Simulation summary

diffusion of the pair of substitutional Zr and a vacancy on Al sites along the Σ3 (112)[1-10] symmetric tilt grain boundary in CsCl-type IrAl by r²SCAN (remark: not checked against measurements) => point-defect segregation energy from bulk IrAl (negative if exothermic) -0.86 eV